Computed values

Within r2SCAN, CaAl₂O₄ [P2₁, #4] is found to have an electron Fröhlich coupling constant of 2.61, a polaron binding energy E_pol (electron) of 163 meV, a polaron effective mass m*p (electron) of 0.76 m₀, a Fröhlich polaron coupling constant for holes of 7.71 and an effective LO phonon energy ħω_LO of 60 meV.
Within r2SCAN, La2Pd2O7 [Fd-3m] is found to have an electron Fröhlich coupling constant of 1.27, a polaron binding energy E_pol (electron) of 51 meV, a polaron effective mass m*p (electron) of 1.4 m₀, a Fröhlich polaron coupling constant for holes of 1.67, a hole polaron binding energy of 68 meV and a hole polaron effective mass of 2.5 m₀.